Pd<sub>2</sub>AgZn [Fm-3m], point defect Ag<sub>Pd</sub>[0], supercell of 32 atoms by r2SCAN+SOC -> electronic DOS in a window of about ±0.4 eV centered on the Fermi energy 0.247 states/eV per atom